Simulation summary

Compound & Space group & System & Method & Remark & Result \\
\hline
Ru(0001) (clean surface) & - & reaction [C11H19O2]* + Ru(EtCp)2 → EtCp* + [C11H19O2]Ru(EtCp)* (Ru(EtCp)2 = bis(ethylcyclopentadienyl)ruthenium) at a full inhibitor layer of 2,2,6,6-tetramethyl-3,5-heptanedione (enol) (bound by Hthd → C11H19O2* + ½ H2; 1.9 per nm²), surface cell area 1.57 nm², p = 10 Pa & transition-state theory on r2SCAN+rVV10 & not checked against measurements; from a constrained structure, not a true saddle; with estimated vibrations & log10 A (s⁻¹), reaction from the adsorbed state, 250 °C 12.8; log10(k/s⁻¹) from the adsorbed state at 250 °C -46.6 \\
PH3 adspecies on the Si termination of tetragonal MoSi2(112) & - & - & optB88-vdW//rev-vdW-DF2 & the same calculation in rev-vdW-DF2 missed its lab check on binding energies & adsorption free energy in the harmonic approximation at 200 °C and 10 Pa 0.52 eV; adsorption free energy in the harmonic approximation at 300 °C and 10 Pa 0.73 eV; adsorption free energy in the harmonic approximation at 400 °C and 10 Pa 0.95 eV \\
fluorinated monoclinic ZrO2(001), with 7.5 bridging F per nm² & - & - & HSE06//r2SCAN+rVV10 & a thin slab's edges, which may be those of its other face & valence band maximum relative to vacuum -8.91 eV; CBM vs. vacuum -3.35 eV \\
monoclinic hafnium oxide & P21/c, monoclinic & silicon–tantalum complex (SiHf–TaHf), C1 geometry, q = +1 & RPBE at r2SCAN's lattice & - & average Si–O bond length over 3 bonds to the defect Si 1.681 Å \\
amorphous Ga-Zn-O with Ga:Zn = 1:1 & - & Zn atom (neighbours O at 2.00, 2.13, 2.14 and 2.24 Å; nearest metal Zn at 2.81 Å; 1.55 Å from the defect) with the most spin in its sphere at an O vacancy (charge +1; the missing O was bonded to 1 Ga and 3 Zn; nearest metals Zn at 1.6 Å, Zn at 1.7 Å, Zn at 2.4 Å, Ga at 3.1 Å and Ga at 3.3 Å) & HSE06 on r2SCAN geometries & a learned potential made the glass; this form is never the stable one in HSE06 & spin-up minus spin-down s-electron count in the atomic PAW sphere 0.079 electrons; α minus β p-electron population in the atom's PAW sphere 0.056 electrons; d contribution to the atomic spin moment inside the PAW sphere 0.006 electrons \\
O-site vacancy in the amorphous phase of InGaZnO4 & - & - & r2SCAN meta-GGA & a learned potential made the glass; probably too shallow; leaves out levels buried in the valence band; some of its traps are shallow in r2SCAN, and may ionise in a larger cell & σ(occupied KS defect level) over sites, q = 0 0.30 eV \\
Zr + Os system (two neutral atoms in free space) & - & lowest electronic state found, unrestricted calculation & scalar-relativistic r2SCAN & - & expectation value of the total spin-squared operator S² at r = 1.4 Å 0.13; expectation value of the total spin-squared operator S² at r = 1.5 Å 0.09; expectation value of the total spin-squared operator S² at r = 1.6 Å 0.00; expectation value of the total spin-squared operator S² at r = 1.8 Å 0.00; expectation value of the total spin-squared operator S² at r = 2 Å 0.00 \\
β-Ga2O3 & C2/m & Li on Ga's site, on the Ga site with 4 O neighbours at a mean 1.84 Å, net spin 3 μB at charge +1 and 2 μB at charge 0, in a metastable form at charge 0 & HISS & the spin is unsure; from an extrapolated curve; such barriers missed their lab check, and real ones can be far lower & classical electron-capture energy barrier from the crossing of the configuration-coordinate curves, initial charge +1 0.95 eV \\
ferroelectric LiNbO3 & R3c & Cr on Nb's site & r2SCAN with HSE06 band edges & a charge may not be stable; this method missed its lab check on levels & 0–0 transition energy for electron capture starting from charge state 0 2.53 eV; Franck-Condon shift d_FC for capture of an electron by a center of charge 0 1.03 eV; mean phonon energy E_ph for capture of an electron by the 0 charge state 80 meV; lower-bound Huang-Rhys factor for capture of an electron by the defect with charge 0 12.9; classical nonradiative multiphonon (NMP) barrier for electron capture in charge state 0 0.54 eV; emission FWHM at 300 K for electron capture in charge state 0 0.71 eV \\
In-Ga-Zn oxide (amorphous, 5:1:3 metal atomic ratio) & - & Ga atom (neighbours O at 1.80, 1.86 and 1.87 Å; H at 1.70 Å; nearest metal In at 2.95 Å; 1.7 Å from the defect) at an O vacancy holding one H (charge +1; as H on metal; the missing O was bonded to 2 In, 1 Ga and 1 Zn; nearest metals Ga at 2.0 Å, In at 2.3 Å, In at 2.5 Å, Zn at 2.5 Å and In at 3.4 Å) & r2SCAN ΔSCF & not checked against measurements; a learned potential made the glass; without the cell's charged background, about 0.2 eV higher per unit of positive charge & XPS chemical shift ΔE_b of the Ga 2p level relative to its mean in the defect-free film 0.25 eV \\
diamond cubic silicon & - & rhenium at an interstitial site (Re_i), net spin moment: 0 μB for charge +1, 1 μB for charge 0 & DD-r2SCAN & from an extrapolated curve; such barriers missed their lab check, and real ones can be far lower & classical electron-capture energy barrier from the crossing of the configuration-coordinate curves, initial charge +1 2.41 eV \\
low quartz (silica) & - & carbon–oxygen complex (C_Si–O_i), charge -1, spin 1/2, about C1 symmetry, nucleus: C with 4 O at 1.32 to 1.42 Å, part of the defect, 2.77 Å from the atom with the most spin & DD-PBE0 on HSE06 geometries & this charge is never the stable one & carbon-13 contact hyperfine coupling -5.26 MHz; b(¹³C) (where A∥ = a + 2b) 1.03 MHz; net unpaired spin inside the atomic Voronoi polyhedron -0.003 electrons \\
β-Si3N4(0001) with NH2 and NH coverages of 6.0 and 6.0 nm⁻² & - & band of the symmetric N-C stretch of CH3 bonded to N (mixed with the rock of CH3 bonded to N; one mode per cell) at the reacting site after the step N-H* + SiMe3(NMe2) → N-SiMe2(NMe2)* + CH4, simulation cell of 1.5 nm² & rev-vdW-DF2 & not checked against measurements; the product may have lower forms & IR intensity per cell with the field normal to the surface 14 km/mol \\
Al_Rh defect 5.2 Å below the Rh(110) surface & - & - & rev-vdW-DF2 & run without spin, though it may be magnetic & h_Al above the clean-surface top atomic plane -5.28 Å; displacement Δr of Al from its nominal lattice site 0.05 Å; d_min(Al–Rh) 2.64 Å; partial charge on Al from Bader analysis 1.97 e; maximum displacement of the host atoms 0.03 Å \\
CH3C(O)CC(CH3)O adsorbed on the Al/Ni-terminated NiAl(110) surface & - & - & r2SCAN+rVV10//rev-vdW-DF2 & the same calculation in rev-vdW-DF2 missed its lab check & formation energy (gas-phase references: CH4, H2O, H2) 4.87 eV \\
amorphous Al2O3 with 7.2 OH/nm² & - & reaction O-H* + GaCl3 → O-GaCl2* + HCl at a full inhibitor layer of (dimethylamino)trimethylsilane (bound by SiMe3(NMe2) + H* → SiC3H9* + C2H7N; 2.7 per nm²), less one molecule per cell,, supercell area of 1.11 nm² & r2SCAN+rVV10 & not checked against measurements; from a constrained structure, not a true saddle; one patch of a glass that a learned potential made; the slab has a lower form; the true top may be higher & transition-state energy relative to the separated reactants -1.00 eV; activation barrier relative to the adsorbed state 1.19 eV; transition-state destabilization by the inhibitor (positive if raised), inhibited minus uninhibited surface at their respective best sites -0.03 eV \\
In-Ga-Zn oxide (amorphous, 2:1:3 metal atomic ratio) & - & Zn atom (with a share of the trapped electrons; neighbours O at 1.96, 2.01 and 2.07 Å; nearest metal In at 2.59 Å; 3.77 Å from the defect) at an O vacancy holding one H (charge -1; as H on metal; the missing O was bonded to 2 In and 2 Zn; nearest metals Zn at 1.9 Å, In at 1.9 Å, Zn at 2.3 Å, In at 2.6 Å and Zn at 3.7 Å) & r2SCAN meta-GGA & a learned potential made the glass; it may ionize in a larger cell; metals trap two of the electrons, and in HSE06 such forms are almost never as stable as charge +1 & increase in s-electron count within the atomic sphere relative to the same atom without the defect 0.07 \\
gas-phase reaction MoCl5(OH) → MoCl5 + OH & - & - & a collision-limit estimate on CCSD(T)//PBE0-D3(BJ) & not checked against measurements & log10(k∞,max/s⁻¹) at 200 °C -3.1; log10(k∞,max/s⁻¹) at 300 °C 0.5; log10(k∞,max/s⁻¹) at 400 °C 3.0 \\
an isolated pair of neutral Nb and Sb atoms & - & lowest electronic state found, relative to the separate atoms & scalar-relativistic ωB97M-V & not checked against measurements & potential energy of interaction with the atoms 1.4 Å apart 50.08 eV; potential energy of interaction with the atoms 1.5 Å apart 33.22 eV; potential energy of interaction with the atoms 1.6 Å apart 21.49 eV; potential energy of interaction with the atoms 1.8 Å apart 8.162 eV; potential energy of interaction with the atoms 2 Å apart 1.564 eV; potential energy of interaction with the atoms 2.2 Å apart -1.204 eV \\
gaseous PH2(OSiMe3)⁻ & - & doublet, anion of: (trimethylsiloxy)phosphine & ωB97X-D3(BJ) & the ion is at best metastable & E_ZPE 3.525 eV \\
unimolecular decomposition PbH⁻ → Pb⁻ + H in vacuum & - & - & ωB97M-V//ωB97X-D3(BJ) & not checked against measurements & ΔE_diss(0 K) 2.34 eV \\
gas-phase dissociation MoO2Cl(OtBu)⁺ → MoO2Cl + OtBu⁺ (rearranged) & - & - & ωB97M-V//ωB97X-D3(BJ) & not checked against measurements & ΔE_diss(0 K) 0.05 eV \\
gaseous WH2F4 & - & name: tetrafluorodihydridotungsten & r2SCAN-D4//ωB97X-D3(BJ) & not checked against measurements & vertical ionization energy 11.48 eV; AIE (cation rearranges) 8.83 eV; EA (vertical) 1.79 eV; adiabatic electron affinity EA_ad 2.28 eV; vertical detachment energy of the anion 2.85 eV \\
amorphous In-Ga-O with In:Ga = 3:1 & - & In atom (bonded to 6 O; 3.24 Å from the defect) at interstitial H (charge +1; as a hydroxyl; nearest metals In at 2.5 Å, In at 2.7 Å, In at 2.7 Å, Ga at 2.8 Å and Ga at 2.9 Å) & LAK on r2SCAN geometries & such values missed their lab check, which had only other elements; a learned potential made the glass; includes a lasting rearrangement of the glass & QCC C_Q for In-115 203 MHz \\
bare Cu(100) & - & surface Cu atom (bonded to 8 Cu, and to N of the adsorbate; 0.1 Å above the adsorbate-free surface's top heavy atom) beside intact adsorbed pyridine, coverage 0.99 per nm² & r2SCAN on r2SCAN+rVV10 geometries & - & Cu Bader charge (ground state) 0.20 e; q_Bader(Cu) with the core hole (hole charge included) 0.68 e \\
GaF3(01-12) (5-fold-coordinated site) & - & ligand transfer F* + Hacac → acac* + HF, which hands acac to a top Ga atom (originally bonded to 5 F), cell area 2.01 nm² & RPBE//r2SCAN+rVV10 & not checked against measurements & adsorption energy E_ads prior to reaction, with negative values for exothermic adsorption -0.79 eV; reaction energy from the separated reactants to the separated products -0.01 eV; reaction energy with the surface in its lowest-energy configuration found, separated reactants to separated products -0.17 eV \\
amorphous indium gallium oxide (In:Ga = 1:1 in atomic ratio) with interstitial hydrogen & - & 180-atom supercell, sample 6 & HISS & a learned potential made the glass; the activation energy is too high, to judge by measurements & E_m (long-range, from the deepest site), q = +1 1.56 eV \\
wurtzite GaN & P63mc & O on N's site, charge +1, no free-carrier scattering, 1e20 defects/cm³ & HSE06 (partly with r2SCAN force constants) + T-matrix and Boltzmann transport & the same calculation in r2SCAN missed its lab check on dopants that give free carriers & ⟨τ_ph-def⁻¹⟩ at 1 THz (mass difference only) 3.4e-05 ns⁻¹; ⟨τ_ph-def⁻¹⟩ at 1.5 THz (mass difference only) 0.00017 ns⁻¹; ⟨τ_ph-def⁻¹⟩ at 2 THz (mass difference only) 0.00053 ns⁻¹; ⟨τ_ph-def⁻¹⟩ at 3 THz (mass difference only) 0.0026 ns⁻¹; ⟨τ_ph-def⁻¹⟩ at 4 THz (mass difference only) 0.0095 ns⁻¹; ⟨τ_ph-def⁻¹⟩ at 6 THz (mass difference only) 0.016 ns⁻¹ \\
SiHF2* dissociation to SiF2* + H* at the (321) surface of molybdenum & - & - & harmonic transition-state theory on RPBE//rev-vdW-DF2 & - & log10 of the forward rate constant in s⁻¹ at 200 °C 12.2; log10 of the forward rate constant in s⁻¹ at 300 °C 12.4; log10 of the forward rate constant in s⁻¹ at 400 °C 12.6; log10(k_rev/s⁻¹) at 300 °C, per site at unit coverages 9.2 \\
germanium & Fd-3m, cubic & γ-line for a rigid shift of 1/6[11-2] on the (111) plane, glide-set plane, n-type with a carrier density of 10×10²⁰ cm^-3 & HSE06 on r2SCAN geometries & not checked against measurements; the cell has little or no gap & unstable stacking fault energy γ_usf with relaxation only normal to the slip plane 1745 mJ/m²; generalized stacking fault energy (GSFE) at the end of the slip path, relaxed only normal to the fault plane 55.9 mJ/m² \\
gaseous CH3NC(CH3)NCH2 & - & - & PBE0-D3(BJ) & - & nearest-neighbour C–H distance 1.090 Å; d_max(C-H) 1.10 Å; nearest-neighbour C–N distance 1.260 Å; d_max(C-N) 1.45 Å; C-C distance 1.49 Å \\
free-standing slab model of the anatase (I41/amd) TiO2 (001) surface containing 6 cation layers & - & 2×2 supercell, 3 HCl adsorbed on each surface per 57 Å² cell & LDA on r2SCAN+rVV10 geometries & not checked against measurements; these methods wrongly put other TiO2 phases below rutile & total energy referenced to the bulk P42/mnm rutile phase and isolated HCl molecules (T = 0 K) -55.0 meV per cation; energy of the bulk counterpart above bulk rutile (P42/mnm) -35.8 meV per cation \\